DFT results

crystal; symmetry; functional; d_NN(As–O) [Å]; d_NN(In–O) [Å]; d_NN(Y–O) [Å]
tetragonal YIn(AsO4)2; I-4m2; r2SCAN; 1.69; 2.25; 2.27